Simulation summary

| Crystal | Space group | Theory | Mean bond length at the Bi site for 5-fold coordination [Å] |
|---|---|---|---|
| C₂BiO₃ | C2/m, #12 | HSE06+D3 | 2.285 |